Simulation summary

Formula  Space group  measured  Theory  Energy of formation [eV/atom]
ZrCu4Ag  F-43m  -  PBEsol  -0.18
BaMg2Si2O7  C2/c  -  r2SCAN  -3.15
tetragonal CuHg₂AlS₄  I-4  -  r2SCAN  -0.59
Cr₃AlC₂ MAX phase  P6₃/mmc  -  PBEsol  -0.13
Pt2Sn  I4/mmm  -  r2SCAN  -0.41
Cs2Cu2Sb2Se5  P-1  -  r2SCAN+rVV10  -0.66
triclinic Ge₈Se₇S  P-1  -  r2SCAN+D4  -0.23
ZrO2  P21/m  ZrO2 (phase not stated): formation enthalpy -1097 kJ/mol (298 K)  r2SCAN  -3.72